First-principles data

formula & symmetry & system & functional & remark & result \\
\hline
InAl₂As₂Sb & No. 156 & selenium at the arsenic position (Se_As) (site 3 of 4), 1 in 12 & BEEF-vdW & doubtful: it includes the strain energy of another functional's geometry & energy of substitution 0.34 eV \\
InGa4P4As & Cm & (010) surface, 7.9 Å film & PET-MAD-S 1.6 (machine-learned potential) & - & γ_surf 0.76 J/m² \\
HfZr₂S₃Se₃ & No. 8 & free-standing 2D crystal, 2 layers & PET-OMat-S+D3(BJ) (machine-learned potential) & - & cleaving energy 0.44 J/m² \\
UAsTe & P4/nmm & (100) surface, 4.1 Å film & PBEsol & - & work function Φ 4.98 eV \\
ScNiZn4 & Pmma & Ta substituting for Sc, 1 in 4 & HSE06 & - & energy of substitution 1.80 eV \\
Ti₂V₃Fe & No. 166 & niobium at the titanium position (Nb_Ti), 12.5% Nb & r2SCAN & - & a-axis length 5.020 Å; c 11.60 Å; mean dopant-site bond length (CN = 16) 2.928 Å; change in cell volume per atom 0.343 % \\
PbSe2 & I4/mcm & Mn substituting for Pb, 1 in 8 & r2SCAN & - & a-axis length 6.411 Å; c 7.728 Å; mean dopant-site bond length (CN = 8) 2.967 Å; change in cell volume per atom -2.972 % \\
V₅Si(010) slab & No. 65 & 6.1 Å film & optB88-vdW & doubtful: it includes the strain energy of another functional's geometry & γ_surf 3.17 J/m² \\
BaPtIn₃ & No. 129 & neutral interstitial indium (Inᵢ), 30-atom cell & r2SCAN+SOC & - & density of states within about 0.4 eV of the Fermi energy 0.446 states/eV per atom \\
MgH6Cu3O6Cl2 & P-3m1 & F substituting for O, 1 in 18 & HSE06 & - & calculated width of the largest electronic gap close to EF 1.554 eV; calculated E_gap (HOMO-LUMO) 1.554 eV; total spin moment per cell 8 μB; maximum local spin moment 0.773 μB \\
Mg2Pd4In3 & P-3m1 & (11-20) surface, 6.8 Å film & HSE06 & - & calculated bandgap 0.00 eV \\
Ag₂In₂STe₃ & No. 5 & - & LDA & doubtful: it includes the strain energy of another functional's geometry & formation energy -0.24 eV/atom \\
Ta₄AuC₂As & No. 187 & antimony at the arsenic position (Sb_As), 1 in 4 & HSE06 & - & energy of substitution 1.80 eV \\
Bi2InSb3Te9 & P3m1 & Pb substituting for Bi (site 1 of 2), 1 in 6 & LDA & doubtful: it includes the strain energy of another functional's geometry & energy of substitution 0.00 eV \\
SrCu₃ & No. 12 & - & HSE06 & - & density of states within about 0.4 eV of the Fermi energy 0.356 states/eV per atom \\
La₆RhP₂S₃ & No. 12 & neutral lanthanum-site vacancy (V_La) (next to 2 P, 1 Rh and 3 S), 36-atom cell, from the pure elements & r2SCAN & - & E_form 3.76 eV \\